First-principles data

At the r²SCAN+D3(BJ)-ATM level, LuO8ScV2 in I-4 shows a static dielectric constant of 19.6.
At the r²SCAN-L level, ZrTi3B2S2 in P3m1 shows a formation energy of -1.20 eV per atom.